Calculated properties

We ran r2SCAN on La₂MgRuO₆ (R3̄) and found that its number of electrons in occupied 2p states per O atom is 4.9 and its normalized first moment of the occupied O 2p projected density of states about the VBM is -4.00 eV.
We ran r2SCAN+rVV10 on Cs₄Cl₃F (Cmmm) and found that its number of electrons in occupied 5p states per Cs atom is 6.0, its normalized first moment of the occupied Cs 5p projected density of states about the VBM is -6.00 eV, its number of electrons in occupied 3p states per Cl atom is 5.8, its normalized first moment of the occupied Cl 3p projected density of states about the VBM is -0.47 eV, its number of electrons in occupied 2p states per F atom is 5.9 and its normalized first moment of the occupied F 2p projected density of states about the VBM is -0.72 eV.
We ran r2SCAN on SrAl₂TiO₆ (C2/c) and found that its number of electrons in occupied 3p states per Al atom is 0.7, its normalized first moment of the occupied Al 3p projected density of states about the VBM is -3.23 eV, its number of electrons in occupied 3d states per Ti atom is 2.1, its normalized first moment of the occupied Ti 3d projected density of states about the VBM is -2.74 eV, its number of electrons in occupied 2p states per O atom is 5.1 and its normalized first moment of the occupied O 2p projected density of states about the VBM is -2.08 eV.
When FeCoPdPt (I4̄m2) is calculated with r2SCAN, the number of electrons in occupied 5d states per Pt atom is 9.1 and the occupied Pt 5d band centre relative to EF is -3.68 eV.